DFT results

C5H10N2O6 (P21) by CHGNet 0.3.0+D3(BJ) (machine-learned potential) (remark: doubtful: it relaxed to a cell whose proportions differ from the given one's by over 8%) → lowest optical phonon frequency at Γ (imaginary shown as negative) 45.41 cm⁻¹
Sc8Au6ZnIn (C2/m) by r2SCAN → average volume per atom 19.7 Å³ per atom
MoRhCo (P21/m) by PBEsol (remark: without LO-TO splitting) → top zone-centre optical mode 271 cm⁻¹
ordered Hg0.2Zn0.8S0.6Se0.4 (I-4m2) by PBEsol → average volume per atom 21.6 Å³ per atom
BiSeI (P21/m) by mBEEF → m_e* 0.28 m_e
PtCo3Al4 (P4/mmm) by PBEsol → density of states within about 0.2 eV of the Fermi energy 0.341 states/eV per atom
C22H12S4 (P-1) by DD-RSH-CAM+SOC → calculated E_g 2.99 eV
Cr4N (Pm-3m) by r2SCAN (remark: doubtful: a missing or small moment may come from starting with too little spin, or none) → formation energy 0.18 eV per atom
ordered Hf0.5Zr0.5Se0.5Te2.5 (Pm) by LDA → calculated E_g 0.00 eV
WCrPt6 (Pmm2) by PET-OMat-S (machine-learned potential) → Debye temperature from elastic wave velocities 275.4 K
Co4PdCu (P-6), under uniaxial strain of -0.8% in the [11-20] direction by PBEsol → average volume per atom 11.3 Å³ per atom
BaPuO3 (Pm-3m) by OFR2 → magnetic moment 0.80 μB/atom
LaAgSe (P4/nmm) by r2SCAN → crystallographic density D_x 6.266 g cm⁻³, mean NN distance 3.031 Å, lattice constant a 5.010 Å, c-axis length 6.878 Å, average distance from the Ag site to its 10 nearest neighbors 3.435 Å
Co3Ni2AgSb6 (R-3) by r2SCAN+rVV10 → formation energy -0.06 eV per atom
AuAlSe2 (I-42d) by PET-MAD-S 1.6 (machine-learned potential) → lowest optical phonon frequency at Γ (imaginary shown as negative) -35.95 cm⁻¹
BiF3 (P63/mmc) by BEEF-vdW → strong optical absorption onset E_onset at 10 μm⁻¹ 5.454 eV, reflectivity at 589 nm 11.19 %, optical constant n at 589 nm 2.005, imaginary refractive index (589 nm) 0.000, optical constant n at 193 nm 2.661, imaginary refractive index (193 nm) 1.450; vs lab value: BiF3 (phase not stated): refractive index = 1.74 (at 589 nm)
BaZnS2O8 (P-3) by TASK → m_e* 0.66 m_e
Cd6S2SeTe3 (C2/m) by PET-OMat-S (machine-learned potential) → formation energy -0.36 eV per atom
C3H6N6O5 (P21/c), pressure: 3 GPa by optB88-vdW (remark: doubtful) → hole effective mass m_h* harmonically averaged over directions 6.666 m_e
MgTaPd6 (P4/mmm) by EAM (force field) → average volume per atom 16.0 Å³ per atom
ordered BaGeAs0.5P1.5 (C2) by HSE06 → calculated E_g 1.07 eV
CoAlCl6 (C2/c) by rev-vdW-DF2 → energy difference ΔE with respect to the C2 ordered configuration 0.701 meV/atom
tetragonal BaWO4, initialized in the C2/c phase by PET-OMAD-S (machine-learned potential) (remark: doubtful: a label or description may not fit the structure that was computed) → average volume per atom 16.5 Å³ per atom
CaTiSiGeO7 (P1) by HSE06 → crystallographic density D_x 3.801 g cm⁻³, mean NN distance 1.748 Å, lattice constant a 4.691 Å, b-axis length 5.392 Å, c-axis length 5.409 Å, average distance from the Ti site to its 6 nearest neighbors 1.969 Å
NiAg4Cu3 (C2/m) by PBEsol → density of states within about 0.2 eV of the Fermi energy 0.333 states/eV per atom
BaNb6O16 (Amm2) by PBEsol → calculated direct gap E_g,dir 2.450 eV
C6H2F4O2 (P21/c), pressure: 3 GPa by HSE06+D3 → lattice constant a 6.268 Å, b-axis length 4.451 Å, c-axis length 9.741 Å, crystallographic density D_x 2.317 g cm⁻³, mean NN distance 1.239 Å, minimum first-shell coordination distance d_min of C 1.337 Å
Ag3AuIn5Sn3 (Cm) by BEEF-vdW → density of states within about 0.4 eV of the Fermi energy 0.380 states/eV per atom
La2Cr2C3 (C2/m) by SevenNet-l3i5 (machine-learned potential) → average volume per atom 15.3 Å³ per atom
CuP2WSe6 (C2) by MVS (remark: doubtful: a missing or small moment may come from starting with too little spin, or none) → density of states within about 0.2 eV of the Fermi energy 0.474 states/eV per atom
InAl3STe5 (Cm) by rVV10 (remark: doubtful) → m_e* 0.31 m_e
In4GaP5 (I-4) by PBEsol → lowest optical phonon frequency at Γ (imaginary shown as negative) 76.02 cm⁻¹